Computed values

Formula  Symmetry  Case  Theory  Result
orthorhombic KTlCdSnTe4(010) surface  I222, no. 23  8.4 Å thick layer  r2SCAN  surface energy 0.18 J/m2
cubic Hf6Ga2N  Fm-3m, no. 225  -  PBEsol  highest zone-centre vibration of the computed cell 531.2 cm⁻¹; Poisson's ratio (Hill average) 0.358; longitudinal speed of sound in a polycrystal 3.997 km/s; transverse speed of sound in a polycrystal 1.878 km/s; elastic Debye temperature 240.8 K